First-principles data

At the r²SCAN level, LiNiZnSi (space group F-43m, #216) shows a magnetic moment of 0.0 μB per atom.
At the r2SCAN+U level, Co2As2O7 (space group Cm) shows a calculated least direct gap of 2.93 eV.
According to r2SCAN+rVV10, Ca3SbCl9 (space group Pm-3m) has a magnetic moment of 0.0 μB per atom.
According to DD-r2SCANH with spin-orbit coupling, Ba$_2$LuNbO$_6$ (space group Fm-3m, #225) has an excess of the least direct gap over the band gap by DD-r2SCANH of 0.00 eV.